Crystal, Symmetry, System, Functional, Remark, Result
TaMoC2, "P-6m2, #187", -, DFT-LDA, -, density of states within about 0.2 eV of the Fermi energy 0.492 states/eV per atom; mean magnitude of the group velocity on the Fermi surface 3.751 10⁵ m/s
Co4AuGa5, P4/mmm, -, DFT (PBEsol), -, density of states within about 0.2 eV of the Fermi energy 0.560 states/eV per atom; maximum local spin moment 0.000 μB; spin polarisation in the vicinity of the Fermi level 17.70 %
Sc2InO, R-3m, -, SCAN, -, density of states within about 0.2 eV of the Fermi energy 0.300 states/eV per atom; mean magnitude of the group velocity on the Fermi surface 5.051 10⁵ m/s
CoNiS3, "R-3, #148", -, DFT (PBEsol), -, density of states within about 0.2 eV of the Fermi energy 0.738 states/eV per atom
Sc3TiPd4, "I4/mmm, #139", (001) in-plane biaxial strain of +1%, DFT (PBEsol), -, density of states within about 0.2 eV of the Fermi energy 0.953 states/eV per atom; energy difference ΔE with respect to the unstrained lattice 0.998 meV/atom; avg. in-plane stress (+ = tension) 1.265 GPa
TiMnAg6, "P4/mmm, #123", -, DFT (PBEsol), -, density of states within about 0.2 eV of the Fermi energy 0.813 states/eV per atom; spin polarisation in the vicinity of the Fermi level -1.19 %; maximum local spin moment 4.075 μB
Zr2Si, "I4/mcm, #140", uniaxial strain ∥ [001]: +1.5%, HSE12s, -, density of states within about 0.2 eV of the Fermi energy 0.332 states/eV per atom
HfTa2Se4, C2/m, -, WC, -, density of states within about 0.2 eV of the Fermi energy 0.640 states/eV per atom
WMoRu5Ag, Amm2, +1.6% biaxial strain in the (001) plane, DFT (PBEsol), "doubtful: the average over energy may be far from the value at the Fermi level itself, and can even change the other way", density of states within about 0.2 eV of the Fermi energy 0.802 states/eV per atom
BaIr2Ga5, "Immm, #71", -, hybrid DFT (HSE06), -, density of states within about 0.2 eV of the Fermi energy 0.356 states/eV per atom
HfNbF6, Fm-3m, -, LAK, -, density of states within about 0.2 eV of the Fermi energy 1.400 states/eV per atom
VCr7, I4/mmm, -, hybrid DFT (HSE06), -, density of states within about 0.2 eV of the Fermi energy 0.428 states/eV per atom
Mg2Ti4CN, "P-3m1, #164", -, DFT (r2SCAN), -, density of states within about 0.2 eV of the Fermi energy 0.606 states/eV per atom
MnIrO4, "P2/m, #10", (100) in-plane biaxial strain of +1%, mBEEF, doubtful, density of states within about 0.2 eV of the Fermi energy 0.355 states/eV per atom; spin polarisation in the vicinity of the Fermi level 59.66 %; maximum local spin moment 3.042 μB
TiCu5Au4, C2/m, -, vdW-DF3-opt2, -, density of states within about 0.2 eV of the Fermi energy 0.388 states/eV per atom
Ir3AlB, "R-3m, #166", lattice parameters set to Ir3InB values, BEEF-vdW, -, density of states within about 0.2 eV of the Fermi energy 0.607 states/eV per atom